AgAlO2 (Pna21), (100) surface, slab: large | the study of adsorption in HSE06+D4 (starting from r²SCAN's structures) | adsorption energy E_ads of N2 calculated using HSE06 with the D4 dispersion correction -0.42 eV